{"formula": "cubic F6LiLuTl2", "sg": "Fm-3m", "xc": "HSE", "atomic volume [Å^3/atom]": 16}
{"formula": "RhOsO4", "sg": "Cmmm", "xc": "r²SCAN", "ρ [g/cm^3]": 9.37, "cohesive energy (E_coh) [eV per atom]": 5.27, "electronic DOS g(EF) [per eV per atom]": 0.115}
{"formula": "rhombohedral CrO3W", "sg": "R-3", "xc": "r2SCAN+U", "maximum magnetic moment on an individual atom [μB]": 2.41, "μ0M [T]": 0.00, "FM stabilisation energy against the most favourable competing order [meV per magnetic atom]": -264}
{"formula": "La2CoAl6", "sg": "Fm-3m", "xc": "GGA-PBE", "net spin moment [μB per atom]": 0.0}
{"formula": "tetragonal Ag2F6MnPd", "sg": "P4/mmm", "xc": "r2SCAN+U", "formation energy [eV per atom]": -1.7}
{"formula": "rhombohedral Cu3Fe3O8", "sg": "R-3m", "xc": "r²SCAN", "calculated bandgap [eV]": 0.0}
{"formula": "monoclinic CSU3", "sg": "Cm", "xc": "r²SCAN", "atomic volume [Å^3/atom]": 18}
{"formula": "orthorhombic Bi2O3", "sg": "Cmc21", "lab value": "Bi2O3 (phase not stated): band gap = 2.8 eV (n-type)", "xc": "GGA-PBE", "calculated bandgap [eV]": 1.4}
{"formula": "monoclinic In2O5Ti2", "sg": "C2/m", "xc": "HSE", "calculated smallest direct band-gap energy Eg,dir [eV]": 0.81, "ρ [g/cm^3]": 4.57, "E_hull (compound itself excluded from the hull) [meV atom⁻¹]": 154}
{"formula": "hexagonal Al4MnRe", "sg": "P6422", "xc": "r²SCAN", "net spin moment [μB per atom]": 0.4}
{"formula": "rhombohedral Ba2HfO6Th", "sg": "R-3", "xc": "HSE", "calculated bandgap [eV]": 5.7}
{"formula": "trigonal BaCl6Ra2", "sg": "P-3m1", "xc": "r2SCAN+rVV10", "formation energy [eV per atom]": -3.0}
{"formula": "hexagonal BH4Na", "sg": "P63mc", "lab value": "BH4Na (I, Fm-3m): formation enthalpy = -43.82 kcal/mol", "xc": "GGA-PBE", "formation energy [eV per atom]": -0.3}
{"formula": "trigonal Ag9MnO2", "sg": "P-3m1", "xc": "r²SCAN", "formation energy [eV per atom]": -0.5}
{"formula": "monoclinic S2Sb2Se", "sg": "P21", "xc": "r²SCAN", "high-frequency dielectric constant ε∞ (r2SCAN)": 8.17}
{"formula": "tetragonal CaMnO6Ti2", "sg": "P42mc", "xc": "r2SCAN+U", "net spin moment [μB per atom]": 0.0}